Computed values

- Ge-substituted AlSb (F-43m, 3.12% Ge occupancy on the Al site, 5.4×10²⁰ cm⁻³), neutral dopants in a periodic supercell, lattice constants fixed at the undoped r2SCAN+rVV10 values, without SOC: LAK on r2SCAN geometries (remark: not checked against measurements) calculated E_g (undoped host) 1.645 eV
- Cd-substituted AlP (F-43m, 3.12% Cd occupancy on the Al site, 7.6×10²⁰ cm⁻³), periodically repeated neutral dopants, lattice constants fixed at the undoped r2SCAN values, no SOC: r2SCAN meta-GGA (remark: not checked against measurements) calculated E_g (undoped host) 1.933 eV